Computed values

Crystal; Case; Theory; Result
TS of the ligand exchange B(CH3)3(g) + GeH4(g) → BH(CH3)2(g) + GeH3CH3(g); singlet PES; ωB97X-D3(BJ); "interatomic distance R(B-C) of the cleaving bond 1.84 angstrom; Mayer bond order for the B-C bond being cleaved 0.66; interatomic distance R(Ge-H) of the cleaving bond 1.89 angstrom; Mayer bond order for the Ge-H bond being cleaved 0.27; forming B–H bond length 1.24 angstrom; Mayer bond order of the forming B-H bond 0.65"
second intermediate in the aqueous cleavage of the Si-N bond of Si(NH2)3-NH2 (a cluster model of silicon nitride) by F⁻; "1 further explicit water, etchant at 1 mol/L, associative path; at this point: adduct"; B3LYP-D4/C-PCM; "Si–N_LG distance (LG: leaving group) 1.982 angstrom; interatomic distance between Si and F in the new bond 1.740 angstrom; angle between the newly formed bond and the leaving-group bond 180 degrees"